r2SCAN molecular dynamics predicts that the recoil ejection of SiF from the surface of initially clean Si(100)-p(2×2) (asymmetric dimers) with 6.8 F/nm² added (whole SiF group kicked along the outward surface normal, 3 Si–Si bonds to the surface, group's Si atom 1.51 Å below the topmost atom, 1.18 nm² cell, 0 K) (remark: not checked against measurements) has an outward kinetic energy left to the SiF once it has escaped (estimated after a recoil of 8.498 eV) of 0.34 eV and an outward kinetic energy left to the SiF once it has escaped (estimated after a recoil of 9.091 eV) of 1.08 eV.